Simulation summary

## one Ni adatom on the Rh(111) surface biaxially compressed by 1.5%
DFT (PBEsol) results
remark: functionals disagree on its spin
closest Rh separation at the diffusion saddle point (lowest-barrier hop): 2.31 Å
height above the topmost atom of the clean surface at the saddle point of the lowest-barrier hop: 1.84 Å
Bader charge at the saddle point of the lowest-barrier hop: 0.18 e
magnitude of the adatom's Hirshfeld spin moment at the transition state of the lowest-barrier hop: 0.21 Bohr magnetons